Calculated properties

SOGGA11 predicts that neutral Pt on the Pd site (site 7 of 7) in Pt3Pd13 [Amm2] (32-atom supercell) has a density of states within about 0.4 eV of the Fermi energy of 1.686 states/eV per atom. GFN1-xTB (tight binding) predicts that substitutional N on the S site in NiAs-type niobium monosulfide (1 of 18 replaced) has a density of states within about 0.4 eV of the Fermi energy of 1.657 states/eV per atom. r2SCAN+rVV10 gives Mn4CrO8 [C2/m] (remark: not the ground state) a density of states within about 0.4 eV of the Fermi energy of 0.208 states/eV per atom, a near-E_F spin polarization of 6.66 % and a maximum site-projected spin moment of 4.190 μB. hybrid DFT (HSE06) gives a neutral B interstitial in Pt6AuSn [P4/mmm] (32-atom cell) a density of states within about 0.4 eV of the Fermi energy of 0.635 states/eV per atom. DFT (LDA) predicts that Au substituting for Ni in MgNiSi [P4/nmm] (1 in 8) has a density of states within about 0.4 eV of the Fermi energy of 0.490 states/eV per atom. vdW-DF3-opt1 gives Ti6CoGa2 [P-62m] a density of states within about 0.4 eV of the Fermi energy of 1.223 states/eV per atom. DFT (LDA) predicts that substitutional O on the N site in Sr3MgN [Pm-3m] (1 of 8 replaced) has a density of states within about 0.4 eV of the Fermi energy of 0.802 states/eV per atom. DFT (PBEsol) predicts that substitutional Al on the Ta site in rock-salt tantalum carbide (3.7% Al substitution) has a density of states within about 0.4 eV of the Fermi energy of 0.293 states/eV per atom. DFT (r2SCAN) gives substitutional Sb on the Si site in ordered Ba0.5Ca0.5CuSi [P-3m1] (1 of 8 replaced) (remark: doubtful) a density of states within about 0.4 eV of the Fermi energy of 0.507 states/eV per atom. hybrid DFT (HSE06) gives a neutral Al vacancy defect (site 6 of 9) in PtNiAl3 [P3m1] (45-atom supercell) a density of states within about 0.4 eV of the Fermi energy of 0.224 states/eV per atom. HISS+SOC predicts that ZrIrSi [Pnma] has a density of states within about 0.4 eV of the Fermi energy of 0.407 states/eV per atom. DFT (r2SCAN) gives Mn substituting for Ti in Ti2Pd2InGa [P-6m2] (1 in 12) a density of states within about 0.4 eV of the Fermi energy of 0.594 states/eV per atom, a near-E_F spin polarization of -2.18 %, a total spin magnetic moment of the cell of 3.826 μB and a maximum site-projected spin moment of 4.103 μB. DFT (r2SCAN) gives substitutional Cd on the In site (next to 1 Ag, 6 In and 4 Ni) in Ni5AgIn9 [P31m] (11.1% Cd substitution) a density of states within about 0.4 eV of the Fermi energy of 0.325 states/eV per atom. BEEF-vdW gives substitutional Ti on the Zr site in ZrNbRu2 [P4/mmm] (1 of 8 replaced) a density of states within about 0.4 eV of the Fermi energy of 1.005 states/eV per atom. hybrid DFT (HSE06) gives ordered Ca2Pt4Al2.5Ga0.5Si [C2] (near configuration) a density of states within about 0.4 eV of the Fermi energy of 0.375 states/eV per atom. DFT (PBEsol) predicts that Ti2Mo [I4/mmm] has a density of states within about 0.4 eV of the Fermi energy of 1.502 states/eV per atom. DFT (r2SCAN) gives a neutral Mn vacancy defect in TaMnRuGa [F-43m] (32-atom supercell) a density of states within about 0.4 eV of the Fermi energy of 0.491 states/eV per atom, a near-E_F spin polarization of -76.18 %, a total spin magnetic moment of the cell of 8.69 μB and a maximum site-projected spin moment of 3.457 μB. r2SCAN+D3(BJ) predicts that NbSnTeS2Se [Cm] has a density of states within about 0.4 eV of the Fermi energy of 0.363 states/eV per atom. r2SCAN+rVV10+SOC predicts that substitutional Li on the Cu site in Sc5Fe2Cu [Fmmm] (1 of 4 replaced) has a density of states within about 0.4 eV of the Fermi energy of 1.087 states/eV per atom. DFT (r2SCAN) gives neutral In on the Sc site in Sc3Pd2In3 [P-62m] (24-atom supercell) a density of states within about 0.4 eV of the Fermi energy of 0.531 states/eV per atom. DFT (PBEsol) predicts that La2NTe [Cccm] has a density of states within about 0.4 eV of the Fermi energy of 0.543 states/eV per atom. hybrid DFT (HSE06) gives TaNi6Ga [P4/mmm] (remark: doubtful: the average over energy may be far from the value at the Fermi level itself, and can even change the other way) a density of states within about 0.4 eV of the Fermi energy of 0.160 states/eV per atom. r2SCAN+D3(BJ) predicts that substitutional Ge on the C site (next to 3 Ta and 3 Ti) in Ta3Ti2V2C7 [R-3m] (4.76% Ge substitution) has a density of states within about 0.4 eV of the Fermi energy of 0.344 states/eV per atom. DFT (r2SCAN) predicts that substitutional Au on the Rh site (8-fold site) in Rh3NiZn4 [P4/mmm] (1 of 12 replaced) (remark: doubtful) has a density of states within about 0.4 eV of the Fermi energy of 0.474 states/eV per atom. DFT (PBEsol) predicts that As substituting for Sn in Ag2La4HgSn [Pmmm] (1 in 4) has a density of states within about 0.4 eV of the Fermi energy of 0.945 states/eV per atom. HISS predicts that ordered Sn0.125Si0.875 [P21/m] has a density of states within about 0.4 eV of the Fermi energy of 0.091 states/eV per atom. rev-vdW-DF2 gives ordered Ta0.5Nb0.5WCo4 [P3m1] a density of states within about 0.4 eV of the Fermi energy of 1.497 states/eV per atom. r2SCAN-L gives substitutional Sb on the Sn site (site 1 of 8) in AuCuSn2 [P3m1] (1 of 24 replaced) a density of states within about 0.4 eV of the Fermi energy of 0.356 states/eV per atom. DFT (r2SCAN) predicts that substitutional Zr on the Pd site in B2 PdCu [Pm-3m] (1 of 16 replaced) has a density of states within about 0.4 eV of the Fermi energy of 0.396 states/eV per atom. HISS gives substitutional Hf on the Ti site (3-fold site) in Ti2W2C3 [R3m] (1 of 8 replaced) a density of states within about 0.4 eV of the Fermi energy of 0.266 states/eV per atom. DFT (r2SCAN) predicts that substitutional Ti on the Sc site (8-fold site) in Sc5Ge3 [P63/mcm] (1 of 20 replaced) has a density of states within about 0.4 eV of the Fermi energy of 0.626 states/eV per atom. DFT (r2SCAN) gives substitutional Pd on the Ni site in FeCo4Ni4 [I4/mmm] (1 of 12 replaced) a density of states within about 0.4 eV of the Fermi energy of 0.933 states/eV per atom, a near-E_F spin polarization of -71.48 %, a total spin magnetic moment of the cell of 38.74 μB and a maximum site-projected spin moment of 3.039 μB.